[RPBE-D3//r2SCAN+rVV10] aniline adsorbed on fluorinated β-Ga2O3(010), with 2.9 terminal F and 8.7 bridging F per nm², coverage 0.73 per nm², intact (remark: not checked against measurements; the surface is metastable, as it has a lower form; a bond of the surface opens): electronic adsorption energy ΔE_ads, exothermic negative = -1.84 eV
[HSE06] rutile TiO2 (P42/mnm), vacancy of O, charge +1, spin 1/2, about Cs symmetry, nucleus: Ti with 5 O at 1.75 to 1.98 Å, 2.84 Å from the atom with the most spin (remark: hardly checked against measurements for such a metal; the defect's images may have set the spin's place; much of the isotropic part may be the PAW potential's error; its structure isn't quite that of the measured centre; the orbital term is left out, and may be large): isotropic HFCC of titanium-47 = -2.35 MHz
[PBEsol] HfO2 (Pca2_1), arsenic at an interstitial site (As_i), lowest-energy structure on the migration pathway (remark: a rival form or path lies close; not checked against measurements): V_rel (q = -1, EF = VBM) = 21.7 Å3, relaxation volume in charge state -1 with the Fermi level at the conduction band minimum = 19.9 Å3
[PBEsol ΔSCF on r2SCAN+rVV10 geometries] (0001) face of ruthenium with 25% of its hcp hollows filled by oxygen in a 2×2 superstructure, surface Ru atom (bonded to H and 9 Ru; 1.2 Å below the adsorbate-free surface's top heavy atom) beside the adsorbed product of the step N2H4 → NHNH2* + H* (N2H4 dissociates at a bond to H), surface coverage 0.99 nm⁻² (remark: the product may have lower forms): binding energy of the Ru 3d5/2 photoemission line (zero at the Fermi level, calibrated using one measured line) = 279.55 eV, Ru 3d5/2 relative binding energy (substrate line set to zero) = -0.44 eV
[ωB97M-V/SMD//B3LYP-D4 with no outer waters and a literature proton hydration energy] the aqueous half-reaction [SnF(OH)3(H2O)2] + 2 e⁻ ⇌ [SnF(OH)3]²⁻ + 2 H2O (remark: this method missed its lab check; the method's mean absolute error on like measurements is 0.49 V): E° vs SHE = -0.49 V
[PBEsol on r2SCAN geometries] Cu (Fm-3m), substitutional Sc on the Cu site at the maximum of the generalized stacking fault energy (GSFE) curve for 1/6[11-2] slip on the (111) plane (remark: not checked against measurements): ΔE_seg (site adjacent to the fault plane, nearest position, negative = segregation favored) = -0.121 eV
[rev-vdW-DF2] bare Co(0001), ordered monolayer of the sulfonic acid C8H18O3S (R-SO3H → RSO3* + ½ H2, R = octyl), 3.81 molecules per nm², 1 per cell (remark: this kind of calculation missed its lab check): molecular layer thickness, taken as the vertical distance from the uncoated surface's top atom to the layer's top atom, H not counted = 9.7 Å
[r2SCAN+rVV10 with HSE06 band edges] As2Se3 (C2/m), tantalum at an interstitial site (Ta_i) (remark: a lower state may be missing; the guest may have taken a host atom's site; spin-orbit coupling matters here, and is left out; less sure for a partly filled d or f shell; this method missed its lab check): trap level Et − Ev (3+/1−) = 0.68 eV, trap depth Ec − Et (3+/1−) = 0.38 eV
[r2SCAN+rVV10 on r2SCAN geometries] a-SiO2 (1 OH : 6 Si) with a single Mo interstitial, charge 0 e, most stable site in each amorphous cell, cell-averaged (remark: not checked against measurements; the glass is a bond-switching model): formation energy with μ_Mo = E(bulk Mo) = 2.65 eV, solution energy relative to a free molybdenum atom = -3.34 eV
[rev-vdW-DF2] Al(CH3CH(CH2)CH3)3F adsorbed on Al-terminated Al3Ti(110): smallest bond length between F of the adsorbate and Al of the surface = 1.83 Å, d_max(Al-C) within the adsorbate = 2.05 Å, longest intra-adsorbate C-C bond length = 1.54 Å, d(Al–F) in the adsorbate = 1.88 Å
[ωB97M-V//ωB97X-D3(BJ)] gaseous Si(vinyl)Cl3, name: trichloro(vinyl)silane (remark: not checked against measurements): ionisation energy (vertical) = 10.78 eV, first adiabatic ionization energy = 10.10 eV, adiabatic electron affinity EA_ad = 0.31 eV, vertical detachment energy (VDE) of the anion = 2.44 eV
[PBEsol] boundary of a (11-24) twin in WC (structure type WC) (remark: not checked against measurements; a lower structure may exist): work of separation per unit area = 5.85 J/m²